| Crystal | Symmetry | System | Theory | Separation of the hafnium–nitrogen neighbours most extended by the load when sheared to 17.5% strain [Å] | Separation of the hafnium–nitrogen neighbours most extended by the load when sheared to 21% strain [Å] | Separation of the hafnium–nitrogen neighbours most extended by the load when sheared to 24.5% strain [Å] | Separation of the hafnium–nitrogen neighbours most extended by the load when sheared to 28% strain [Å] | Separation of the hafnium–nitrogen neighbours most extended by the load when sheared to 31.5% strain [Å] |
|---|---|---|---|---|---|---|---|---|
| hafnium mononitride | Fm-3m | under (001)[110] shear, all other stress components relaxed | DFT (r2SCAN) | 2.315 | 2.344 | 2.383 | 2.435 | 2.501 |